crystal & space group & system & functional & result \\
\hline
LiBa$_2$RuO$_6$ & Fm$\bar{3}$m & calcium substituting for barium (Ca$_\text{Ba}$), site fraction 1/8 & r²SCAN & near-Fermi-level density of states (DOS, window half-width ≈ 0.4 eV) 0.368 states/eV per atom; spin polarisation near the Fermi level 72.56 %; total spin moment per cell 3.964 μB; largest atomic spin magnetic moment 0.606 μB \\
ZrSSe & Pmn2$_1$ & atomically thin sheet, layer count 2 & HSE06+D3 & energy of cleavage 0.2 J m⁻² \\
YNi$_5$B$_2$ & Immm & - & r²SCAN+SOC & near-Fermi-level density of states (DOS, window half-width ≈ 0.4 eV) 0.507 states/eV per atom \\
ZrS2Br2 & P-1 & sheet, 2 layers & MGGAC & electron affinity (EA) 4.8 eV \\